Simulation summary

Q: What does rVV10 give for a 2D form of YTeBr in Pmmn (1-layer-thick film)?
A: The formation energy is -1.67 eV per atom.